DFT results

Crystal & Case & Method & Remark & Result \\
\hline
amorphous In-Zn-O with In:Zn = 5:1 & O atom (bonded to 3 In; to 4 In without the defect; 2.51 Å from the defect) at an O vacancy (charge 0; the missing O was bonded to 3 In; nearest metals In at 1.7 Å, In at 1.8 Å, In at 2.1 Å, In at 3.5 Å and In at 3.8 Å) & HSE06 on r2SCAN geometries & such values missed their lab check; a learned potential made the glass; it may ionize in a larger cell & ¹⁷O QCC (C_Q) 3.67 MHz \\
2H-aluminum nitride & Zn-on-Al substitution paired with a N vacancy defect, charge +2 & DFT (r2SCAN) & such values missed their lab check & initial-state N 1s core-level binding energy shift relative to the pristine crystal, averaged over 2 atoms at 2.4 Å from the defect center (lower value of 2 inequivalent site types at that distance) 0.67 eV; initial-state N 1s core-level binding energy shift relative to the pristine crystal for an atom 2.4 Å from the defect center (higher value of 2 inequivalent site types at that distance) 0.81 eV; initial-state N 1s core-level shift (CLS) in binding energy vs. pristine bulk, mean over 2 atoms 3.3 Å from the defect centre 1.35 eV; N 1s XPS binding energy shift from the pristine host (initial-state approximation, one atom 3.8 Å away from the defect center) 1.10 eV; initial-state N 1s core-level shift (CLS) in binding energy vs. pristine bulk, mean over 2 atoms 4.1 Å from the defect centre 1.30 eV; N 1s XPS binding energy shift from the pristine host (initial-state approximation, one atom 5.3 Å away from the defect center) 1.54 eV \\
amorphous phase of HfAl$_{2}$O$_{5}$ & one N2 molecule, at one cell's lowest site, centred 2.12 Å from the nearest atom of the undisturbed glass, closest contact N to O 2.40 Å & PBE0-D3(BJ) on r2SCAN+rVV10 geometries & not checked against measurements; a learned potential made the glass; for the intact gas, which may also react with the glass & insertion energy (from the gas phase, negative when bound) 0.83 eV \\
Ru diffusion in the Σ9 symmetric tilt grain boundary of fcc Ir with (221) boundary plane and [1$\bar{1}$0] tilt axis & - & DFT-PBEsol & the same calculation in r2SCAN missed its lab check; not relaxed in its magnetic state & ΔE for moving the solute from its most stable bulk Ir site to the segregation site (negative = downhill) -0.05 eV \\
amorphous Al$_{2}$O$_{3}$/amorphous SiO$_{2}$ heterostructure & O atom (bonded to 3 Al at 1.78 to 1.88 Å; 2.5 Å from the defect's centre; 3.1 Å into the amorphous Al2O3 from the interface) at an O vacancy (charge 0; 3.7 Å into the amorphous Al2O3 from the interface) in a stack & r2SCAN ΔSCF on HSE06 geometries & atoms' shifts narrowly missed their lab check; one small model of the interface & oxygen 1s binding energy minus its average over the interior of the amorphous Al$_{2}$O$_{3}$ lacking the defect -0.44 eV \\
amorphous In-Ga-Zn-O (In:Ga:Zn = 3:2:1) & O atom (bonded to 2 In and 2 Ga; 3.87 Å from the defect) at an O vacancy with one H 2.0 Å away (charge -1; as H on metal; the missing O was bonded to 3 In and 1 Ga; the metals nearest to the vacant site are Ga at 1.8 Å, In at 1.8 Å, In at 2.2 Å, In at 2.4 Å and Ga at 3.8 Å) & HSE06 on r2SCAN geometries & such values missed their lab check; a learned potential made the glass; it may ionize in a larger cell; metals trap two of the electrons, and in HSE06 such forms are almost never as stable as charge +1 & ¹⁷O QCC (C_Q) 2.66 MHz \\
NiCl2 adsorbed on Al-terminated NiAl(100) & - & detailed balance with unit sticking on RPBE//rev-vdW-DF2 & the same calculation in rev-vdW-DF2 missed its lab check on binding energies & base-10 logarithm of the desorption rate constant in s⁻¹ at 200 °C -29.5; base-10 logarithm of the desorption rate constant in s⁻¹ at 300 °C -21.4; base-10 logarithm of the desorption rate constant in s⁻¹ at 400 °C -15.7 \\
low-cristobalite SiO$_{2}$ (101) facet terminated by single silanols at 4.9/nm² & N atom (in a molecule with no bond to the surface; bonded to 2 H and C; accepting an H bond from O, donating an H bond to O) of intact adsorbed tBuNH2, coverage 0.61 per nm² & r2SCAN on r2SCAN+rVV10 geometries & - & Q$_{Bader}$ of N (ground state) -1.16 e; Bader charge of N with the core hole (hole charge included) -1.23 e; ΔN$_{Bader}$ of the adsorbate (core-hole state minus ground state, overestimates charge transfer) 0.13 \\